Computed values

Q: What does HSE06 hybrid DFT give for P_Se in cubic ordered ZnSe0.25S0.75 (P-43m) (ordered phase of the alloy)?
A: The distance from the P atom to its nearest neighbour, S (charge +1) is 2.22 Å, the displacement of the P atom from the lattice site (charge +1) is 0.87 Å, the distance from the P atom to its nearest neighbour, Zn (charge 0) is 2.33 Å and the displacement of the P atom from the lattice site (charge 0) is 0.03 Å.